{"compound": "diamond cubic Si", "space_group": "#227", "system": "Fe(i) defect, charge-neutral, N↑ − N↓ = 2", "method": "r2SCAN + T-matrix", "remark": "not checked against measurements; leaves out scattering by the defect's spin or reorientation", "lowest phonon resonance frequency (sharp or broad resonance) in the scattering phase shifts [THz]": 5.5}
{"compound": "4H-SiC", "system": "vacant Si lattice site, 4H structure, k site of the Si sublattice, defect charge +2", "method": "HSE06 (partly with r2SCAN force constants) + T-matrix", "remark": "not checked against measurements; the defect's scattering is probably a little low; a charged defect's resonance can depend on the cell's size; the change in the bonds probably reaches beyond the atoms calculated; rough, as its electronic state depends on the k-points; a lower structure may have been missed; this charge state may not be the stable one", "lowest phonon resonance frequency (sharp or broad resonance) in the scattering phase shifts [THz]": 7.5}
{"compound": "C", "space_group": "#227", "system": "Sc(C) defect, charge state -1", "method": "PBEsol (partly with r2SCAN force constants) + T-matrix", "remark": "not checked against measurements; from a small supercell, whose images affect the defect strongly", "lowest phonon resonance frequency (sharp or broad resonance) in the scattering phase shifts [THz]": 4.4}